Computed values

LDA+U run on FeBa2F6 (I4/mmm), ferromagnetically ordered finished: magnetic moment per atom = 0.44 Bohr magnetons per atom